DFT results

## a-Ga-Zn-O (cation ratio Ga:Zn = 2:1), Zn atom (neighbours O at 1.96, 1.98, 1.98, 2.02 and 2.36 Å; nearest metal Ga at 3.07 Å; 2.06 Å from the defect) at an O vacancy with one H 3.6 Å away (charge 0; as H on metal; the missing O was bonded to 2 Ga and 1 Zn; the metals nearest to the vacant site are Ga at 1.6 Å, Ga at 1.8 Å, Zn at 2.1 Å, Ga at 3.2 Å and Ga at 3.3 Å)
LAK on r2SCAN geometries results
remark: not checked against measurements; a learned potential made the glass; the isotropic part lacks core polarization; this form is never the stable one in HSE06
isotropic ⁶⁷Zn hyperfine coupling: -5.3 MHz
principal ⁶⁷Zn hyperfine value (smallest in size): -4.9 MHz
principal ⁶⁷Zn hyperfine value (middle in size): -5.4 MHz
principal ⁶⁷Zn hyperfine value (largest in size): -5.6 MHz

## a-Ga-Zn-O (cation ratio Ga:Zn = 1:5), Zn atom (neighbours O at 1.94, 1.94, 1.94 and 2.11 Å; nearest metal Zn at 2.86 Å; 7.27 Å from the defect) at an O vacancy holding one H (charge 0; as H on metal; the missing O was bonded to 1 Ga and 2 Zn; nearest metals Zn at 1.8 Å, Zn at 2.1 Å, Zn at 2.7 Å, Ga at 2.7 Å and Zn at 2.8 Å)
LAK on r2SCAN geometries results
remark: not checked against measurements; a learned potential made the glass; the isotropic part lacks core polarization; this form is never the stable one in HSE06
isotropic ⁶⁷Zn hyperfine coupling: 8.3 MHz
principal ⁶⁷Zn hyperfine value (smallest in size): 7.3 MHz
principal ⁶⁷Zn hyperfine value (middle in size): 7.6 MHz
principal ⁶⁷Zn hyperfine value (largest in size): 10.1 MHz